DFT results

Formula  Case  Functional  Remark  Core-level Ru 3d5/2 binding energy (from the Fermi level, calibrated to one measured line) [eV]  Core-level Ru 3d5/2 binding-energy shift (relative to the substrate's own line) [eV]
Ru(0001) slab with an ordered (2×2) overlayer of O adatoms in threefold hcp positions (¼ monolayer)  surface Ru atom (bonded to 9 Ru, and to Cl of the adsorbate; 1.2 Å below the adsorbate-free surface's top heavy atom; one of 2 alike) beside the adsorbed product of the step MoO2Cl2 → MoO2Cl* + Cl*, coverage 0.99 per nm²  RPBE ΔSCF on r2SCAN+rVV10 geometries  its lab check passed, but had no case like this; the product may have lower forms  279.59  -0.40